First-principles data

Compound  Space group  Theory  Wavenumber of the lowest-lying optical phonon at the Brillouin zone centre (negative if imaginary) [cm⁻¹]
Zr2PdSi2  Immm  SevenNet-0 (machine-learned potential)  97.54